LDA predicts that silicon at the boron position in calcite-type AlBO3 [No. 167] (1/8 substitution) (remark: doubtful: it includes the strain energy of another functional's geometry) has a substitutional energy of 3.74 eV.
PBE predicts that the cubic Pt3Au(111) surface [No. 221] (9.3 Å thick) has a calculated band gap of 0.00 eV.